First-principles data

tetragonal rubidium silver bromide (RbAgBr₂) in P4/nmm, No. 129, fixed CsAgBr₂ cell
functional: DD-r2SCANH
computed electronic band gap: 4.41 eV

cubic intermetallic TiCr₂Mn in F-43m, No. 216
functional: HSE
computed electronic band gap: 0.00 eV

orthorhombic TlInZnSiTe₄ in I222, No. 23
functional: HSE
computed electronic band gap: 0.58 eV

tetragonal intermetallic Ta₈Ga in I4/mmm, No. 139
functional: AM05
computed electronic band gap: 0.00 eV

rhombohedral Pt₄Ge₄Te₃S in R3, No. 146
functional: HSE
computed electronic band gap: 0.38 eV

monoclinic KNaTeBr₄Cl₂ in C2, No. 5
functional: DD-r2SCANH
computed electronic band gap: 4.46 eV

monoclinic Zn₂CdAl₃Bi₃Te₃ in Cm, No. 8
functional: HSE
computed electronic band gap: 0.85 eV

tetragonal hafnium germanate in P-42₁m, No. 113
functional: HSE
computed electronic band gap: 4.40 eV

rhombohedral vanadium molybdenum carbide (VMoC₂) in R3m, No. 160
functional: BLYP
computed electronic band gap: 0.00 eV

K2RhO2F in P-3m1
functional: HSE
computed electronic band gap: 3.26 eV

rhombohedral scandium gallium aluminum nitride (ScGa₂Al₂N₅) in R3m, No. 160
functional: HSE12
computed electronic band gap: 4.22 eV

kesterite copper zinc silicon sulfide in I-4, No. 82
functional: HSE
computed electronic band gap: 2.99 eV
lab value: Cu2ZnSiS4 (orthorhombic, wurtzite-derived, Pmn21): band gap 3.04 eV